Simulation summary

Compound	Space group	Method	Remark	Excess enthalpy over a mechanical mixture of I4/mmm TiNi2 and I4/mmm ZrNi2 [meV per atom]
ordered Zr0.5Ti0.5Ni2	Cmmm, No. 65	EAM (force field)	doubtful: it relaxed to a cell whose proportions differ from the given one's by over 8%	-25.52